Calculated properties

[r2SCAN on r2SCAN+rVV10 geometries] (1̄11)-oriented monoclinic HfO₂ after surface hydroxylation (2.3 × 10¹⁴ terminal and 2.3 × 10¹⁴ bridging OH groups/cm²), O atom (bonded to H and C, and to Hf of the surface; donating an H bond to O) of intact adsorbed tBuOH, adsorbate coverage of 0.76 per nm²: initial-state Bader charge of O (no core hole) = -1.26 e, Bader charge on O in the core-hole state, including the charge of the hole = -0.77 e, change in adsorbate Bader electron population from the ground state to the core-hole state (overestimates electron transfer) = 0.17
[r2SCAN on r2SCAN+rVV10 geometries] hydroxylated α-Al₂O₃(11̄02) (4.1 terminal OH/nm², 4.1 bridging OH/nm²), O atom (bonded to C, and to Al of the surface; accepting an H bond from O) of intact adsorbed acetic acid, adsorbate coverage of 0.82 per nm² (remark: a bond of the surface opens): initial-state Bader charge of O (no core hole) = -1.39 e, Bader charge on O in the core-hole state, including the charge of the hole = -0.78 e, change in adsorbate Bader electron population from the ground state to the core-hole state (overestimates electron transfer) = 0.26